Computed values

Within RPBE//rev-vdW-DF2, the reaction cyclo[CCCCHCH(O)CH]* + O* → cyclo[CCCCCH(O)CH]* + OH* on Mo(110) is found to have an activation barrier from the separately adsorbed reactants of 1.78 eV.
the reaction MoOCl4* + H* → MoOCl3* + HCl* on Si-terminated Mo3Si(110) was studied in r²SCAN+rVV10//rev-vdW-DF2 (remark: the same calculation in rev-vdW-DF2 missed its lab check; the saddle is only one stage's, and another may be higher; DFT didn't follow the whole path), where its activation barrier from the separately adsorbed reactants equals 1.12 eV.
the Ir(CH₂CHCH₂)₃* + O* → Ir(CH₂CHCH₂)₂(CH₂CHCH)* + OH* step on the (111) surface of Ir was studied in optB88-vdW//rev-vdW-DF2 (remark: the same calculation in rev-vdW-DF2 missed its lab check), where its activation barrier from the separately adsorbed reactants equals 0.91 eV.
Within RPBE//rev-vdW-DF2, the CH₃C(CH₃)N* + O* → CH₃C(CH₂)N* + OH* step on the (110) surface of W is found to have an activation barrier from the separately adsorbed reactants of 1.42 eV.
Within RPBE//rev-vdW-DF2, the elementary step Al(CH₃)₃Cl* + TaCl₄* → Al(CH₃)₂Cl* + Ta(CH₃)Cl₄* on Al-terminated Al₃Ta(110) (remark: the program warned about an electronic state) is found to have an activation barrier from the separately adsorbed reactants of 1.44 eV.
Within optB88-vdW//rev-vdW-DF2, Ru(CH₂CHCH₂)* + O* → Ru* + CH₂CHCH₂O* on Ru(0001) (remark: the same calculation in rev-vdW-DF2 missed its lab check; the saddle is only one stage's, and another may be higher; DFT didn't follow the whole path) is found to have an activation barrier from the separately adsorbed reactants of 2.04 eV.
the elementary step Al(CH₃)₃* + RuF₅* → Al(CH₃)₃F* + RuF₄* on Al-terminated RuAl(100) was studied in r²SCAN+rVV10//rev-vdW-DF2 (remark: the same calculation in rev-vdW-DF2 missed its lab check; a lower minimum lies just before the saddle; DFT didn't follow the whole path), where its activation barrier from the separately adsorbed reactants equals 0.26 eV.
the reaction cod* + O* → cyclo[CH2CH2CHCHCH2CHCHCH]* + OH* on Rh(111) (cod: 1,5-cyclooctadiene) was studied in rev-vdW-DF2 (remark: this method missed its lab check), where its activation barrier from the separately adsorbed reactants equals 1.02 eV.
the reaction Ti(N(CH3)2)2* + H* → Ti(N(CH3)2)* + HN(CH3)2* on Al-terminated γ-TiAl(110) was studied in optB88-vdW//rev-vdW-DF2 (remark: the same calculation in rev-vdW-DF2 missed its lab check; the saddle is only one stage's, and another may be higher; DFT didn't follow the whole path), where its activation barrier from the separately adsorbed reactants equals 1.73 eV.
Within rev-vdW-DF2, the CH₃NCH₂O* + O* → CH₃NCHO* + OH* step on the (111) surface of Cu (remark: this method missed its lab check) is found to have an activation barrier from the separately adsorbed reactants of 0.74 eV.
the reaction SiH4* + Cl* → SiH3* + HCl* on Si-terminated NiSi2(111) was studied in optB88-vdW//rev-vdW-DF2 (remark: the same calculation in rev-vdW-DF2 missed its lab check; only an estimate, as no saddle converged), where its activation barrier from the separately adsorbed reactants equals 1.44 eV.
Within optB88-vdW//rev-vdW-DF2, the reaction SiN(CH3)2* + H* → HN(CH3)2* + Si* on Si-terminated hexagonal MoSi2(10-11) (remark: the same calculation in rev-vdW-DF2 missed its lab check; the saddle is only one stage's, and another may be higher; DFT didn't follow the whole path) is found to have an activation barrier from the separately adsorbed reactants of 1.30 eV.